| crystal | symmetry | functional | absorption of a small sphere in water (400 to 700 nm) [μm²/μm³] | absorption of a small sphere in water (700 to 1350 nm) [μm²/μm³] |
|---|---|---|---|---|
| Zr3HfCN3 | Pm-3m | DFT-r2SCAN | 45 | 1.9 |
| Sn2InTe3 | Immm | r2SCAN+rVV10 | 9.7 | 3.0 |
| Hf2KS4 | P2/m | r2SCAN+rVV10 | 3.1 | 17 |
| Zr5Y | Amm2 | DFT-r2SCAN | 12 | 4.1 |
| Hf3Ti4TaN8 | R-3m | DFT-r2SCAN | 52 | 1.4 |
| BaCu5Si2 | Immm | DFT-r2SCAN | 20 | 7.3 |
| Al4AuBa3 | Pmmn | DFT-r2SCAN | 20 | 5.8 |
| Al3IrLa | I4mm | DFT-r2SCAN | 21 | 5.3 |
| Zn15Ag4Pd | P4/mmm | DFT-r2SCAN | 11 | 2.3 |
| MnNb | Pm-3m | DFT-r2SCAN | 6.9 | 2.1 |
| RuNi2La2 | C2/c | DFT-r2SCAN | 12 | 3.8 |
| ZnCu4Ge | Cmcm | DFT-r2SCAN | 19 | 2.4 |
| Co3Ti2Ge2 | R3m | DFT-r2SCAN | 7.6 | 2.2 |
| BiSn2Sb | R-3m | r2SCAN+rVV10 | 4.4 | 1.2 |
| Au4Cu | I4/mmm | DFT-r2SCAN | 32 | 0.98 |
| Ta2Ca2O6F | Fd-3m | DFT-r2SCAN | 0.77 | 1.0 |
| Ga4Pt2CaBa | Amm2 | DFT-r2SCAN | 22 | 6.2 |
| InAg5Ba | I-4m2 | DFT-r2SCAN | 26 | 3.9 |
| PtFe2MnN | P4/mmm | DFT-r2SCAN | 13 | 6.1 |
| Y3Rh9Zn3Si2 | P-62m | DFT-r2SCAN | 17 | 6.0 |
| RhW4V5 | P4/mmm | DFT-r2SCAN | 11 | 3.3 |
| Cu2AgTeSe | P21/m | DFT-r2SCAN | 6.8 | 19 |
| Zr3Rh3Zn2 | P63/mcm | DFT-r2SCAN | 15 | 4.7 |
| La4CaTe5 | I4/m | r2SCAN+rVV10 | 14 | 25 |